Si-site In near the a-SiO₂/a-InGaZnO₄ interface, 4-coordinated site (all O) in amorphous SiO₂, 0.9 Å away from interface 2 by r²SCAN (remark: one site in one model; includes a wider rearrangement of the stack; the same calculation in HSE06 missed its lab check) => transition level above valence band of amorphous InGaZnO4 (0/-1) 0.09 eV
Hf-site Zn near the a-HfO₂/a-InGaZnO₄ interface, 8-coordinated site (all O) in amorphous HfO₂, 0.5 Å away from interface 2 by TASK (remark: one site in one model; one charge is only metastable; the glass itself may hold the carrier; includes a wider rearrangement of the stack; involves a charge at which the stack's own anions bond to each other; not converged with the cell's size; the same calculation in HSE06 missed its lab check) => transition level above valence band of amorphous InGaZnO4 (+2/+1) 0.25 eV
single oxygen vacancy with an added NH unit near the amorphous Al₂O₃/amorphous InGaZnO₄ heterointerface, 0.2 angstroms inside the InGaZnO₄ (amorphous) from interface 1 by TASK (remark: one site in one model; the glass itself may hold the carrier; the passivant doesn't stay bonded at the defect; the defect moves or rebonds away from this site; includes a wider rearrangement of the stack; an unsure charge correction; the same calculation in HSE06 missed its lab check) => transition level above valence band of amorphous InGaZnO4 (+5/+3) 0.94 eV